At the MS2 level, perovskite yttrium scandate ((001) biaxial strain, ε = +4.5%) (remark: doubtful) shows a mean electron effective mass of 1.35 electron masses.
At the SCAN level, MgSe (P63mc) shows a mean electron effective mass of 0.21 electron masses.
At the PW91 level, pyrargyrite (Ag3SbS3) (R3c) (at 1 GPa) shows a mean electron effective mass of 0.42 electron masses.
At the DFT-PBEsol level, rutile germania (P42/mnm, No. 136) shows a mean electron effective mass of 0.22 electron masses.
At the WC level, Sr2ZnH6 (I4/mmm) shows a mean electron effective mass of 0.38 electron masses.
According to mBJ, orthorhombic Al1 As2 Ga2 P1 (Imm2, No. 44) ((001) biaxial strain, ε = -0.5%) has a mean electron effective mass of 0.13 electron masses.
At the DFT-PBEsol level, rhombohedral In1 K1 S2 (R-3m, No. 166) (cell parameters taken from KLuS2) shows a mean electron effective mass of 0.21 electron masses.
According to vdW-DF-C09, triclinic Ag1 Lu1 O12 Ta4 (P-1, No. 2) has a mean electron effective mass of 1.45 electron masses.
At the DFT (LDA) level, CaH12O6Br2 (P321) shows a mean electron effective mass of 0.39 electron masses.
According to PBE+D3(BJ), quartz-type gallium orthophosphate has a mean electron effective mass of 0.52 electron masses.
According to DFT-PBE, In2Ga3AlP6 (Cm) has a mean electron effective mass of 0.10 electron masses.
When unstrained ZnO (P63mc) is measured, the electron mass is 0.23 m_e (single crystal, bare mass, nearly isotropic, cyclotron resonance). According to GLLB-SC, rock-salt zinc(II) oxide (+1.6% biaxial strain parallel to (001), zero out-of-plane strain) has a mean electron effective mass of 0.21 electron masses.
According to DFT-PBE, tetragonal Ca2 O6 Sn1 Ti1 (I4/m, No. 87) has a mean electron effective mass of 0.60 electron masses.
At the TPSS level, trigonal C5 Si4 Sn1 (P3m1, No. 156) (+3% [1-100] uniaxial strain) shows a mean electron effective mass of 0.41 electron masses.
At the rev-vdW-DF2 level, monoclinic In1 O6 Sc3 (Pm, No. 6) (8 GPa) shows a mean electron effective mass of 0.55 electron masses.
When unstrained InGaZnO4 (amorphous) is measured, the electron mass is 0.34 m_e. At the PBE+U level, InGaZnO4 (R3m) (+2% biaxial strain in the (0001) plane) shows a mean electron effective mass of 0.20 electron masses.
According to DFT-PBEsol, rutile nickel(II) fluoride (+1.6% biaxial strain parallel to (001), zero out-of-plane strain) has a mean electron effective mass of 2.15 electron masses.
At the PBE+D3(BJ) level, BiSb3S6 (R3m) (on the lattice of BiSb3Se6) shows a mean electron effective mass of 0.23 electron masses.
According to DFT (LDA), Pb2ZrTiO6 (Pmm2) (remark: doubtful) has a mean electron effective mass of 0.86 electron masses.
At the DFT-PBE level, tetragonal Hf1 O10 Zr4 (I4/m, No. 87) shows a mean electron effective mass of 0.86 electron masses.
According to DFT-r2SCAN, orthorhombic Ge5 Si1 (Imm2, No. 44) (remark: doubtful) has a mean electron effective mass of 0.13 electron masses.
According to DFT-PBEsol, a two-dimensional (2D) nanosheet of S1 Se1 Sn1 (biaxially strained in plane by +1.6%) has a mean electron effective mass of 0.34 electron masses.
According to DFT-PBE, GeZrSi2O8 (I-4m2) has a mean electron effective mass of 0.37 electron masses.
According to r²SCAN+rVV10, TaVMoO8 (Cm) (+2% uniaxial strain along [001], other dimensions held) has a mean electron effective mass of 1.31 electron masses.